First-principles data

r2SCAN+U run on Li8Mn2Pa2O11 (space group P1) finished: electrons per atom (filled shells, Mn 3d) = 5.2, band centre from the valence band top (filled shells, Mn 3d) = -2.96 eV, electrons per atom (filled shells, Pa 6d) = 1.8, band centre from the valence band top (filled shells, Pa 6d) = -4.52 eV, electrons per atom (filled shells, Pa 5f) = 1.6, band centre from the valence band top (filled shells, Pa 5f) = -2.99 eV
DFT-r2SCAN run on YPdPt4 (space group F-43m) finished: electrons per atom (filled shells, Y 4d) = 2.0, band centre from the Fermi level (filled shells, Y 4d) = -3.08 eV, electrons per atom (filled shells, Pd 4d) = 9.5, band centre from the Fermi level (filled shells, Pd 4d) = -1.69 eV, electrons per atom (filled shells, Pt 5d) = 8.9, band centre from the Fermi level (filled shells, Pt 5d) = -3.41 eV
DFT-r2SCAN run on Cs2BaNb2O7 (space group C2/m) finished: electrons per atom (filled shells, Cs 5p) = 5.9, band centre from the valence band top (filled shells, Cs 5p) = -7.09 eV, electrons per atom (filled shells, Ba 5p) = 5.9, band centre from the valence band top (filled shells, Ba 5p) = -10.15 eV, electrons per atom (filled shells, Nb 4d) = 2.6, band centre from the valence band top (filled shells, Nb 4d) = -3.31 eV
DFT-r2SCAN run on Ca2Ni4PtAs3 (space group P-4m2) finished: electrons per atom (filled shells, Ni 3d) = 8.9, band centre from the Fermi level (filled shells, Ni 3d) = -1.95 eV, electrons per atom (filled shells, Pt 5d) = 9.1, band centre from the Fermi level (filled shells, Pt 5d) = -3.39 eV, electrons per atom (filled shells, As 4s) = 1.7, band centre from the Fermi level (filled shells, As 4s) = -11.96 eV
DFT-r2SCAN run on CuGa3 (space group P4/mmm) finished: electrons per atom (filled shells, Cu 3d) = 9.7, band centre from the Fermi level (filled shells, Cu 3d) = -3.67 eV, electrons per atom (filled shells, Ga 4s) = 1.2, band centre from the Fermi level (filled shells, Ga 4s) = -5.76 eV, electrons per atom (filled shells, Ga 4p) = 2.0, band centre from the Fermi level (filled shells, Ga 4p) = -4.51 eV
r2SCAN+rVV10 run on CsLiCd2Cl6 (space group C2/c) finished: electrons per atom (filled shells, Cs 5p) = 6.0, band centre from the valence band top (filled shells, Cs 5p) = -5.67 eV, electrons per atom (filled shells, Cd 4d) = 10, band centre from the valence band top (filled shells, Cd 4d) = -6.62 eV, electrons per atom (filled shells, Cl 3p) = 5.7, band centre from the valence band top (filled shells, Cl 3p) = -1.14 eV
r2SCAN+U+rVV10 run on Na3Tl3VI8 (space group R-3m) finished: electrons per atom (filled shells, Tl 6s) = 2.0, band centre from the valence band top (filled shells, Tl 6s) = -4.27 eV, electrons per atom (filled shells, Tl 6p) = 0.9, electrons per atom (filled shells, V 3d) = 3.7, band centre from the valence band top (filled shells, V 3d) = -0.71 eV, electrons per atom (filled shells, I 5p) = 5.5
DFT-r2SCAN run on Nb5Mn4Fe (space group P4/mmm) finished: electrons per atom (filled shells, Nb 4d) = 4.3, band centre from the Fermi level (filled shells, Nb 4d) = -2.78 eV, electrons per atom (filled shells, Mn 3d) = 5.9, band centre from the Fermi level (filled shells, Mn 3d) = -1.93 eV, electrons per atom (filled shells, Fe 3d) = 6.8, band centre from the Fermi level (filled shells, Fe 3d) = -2.19 eV